Computed values

HfZrAgAu (P4mm) by DFT-r2SCAN => reflection dip wavelength λ$_{dip}$ 630 nm, dip reflectance 50 %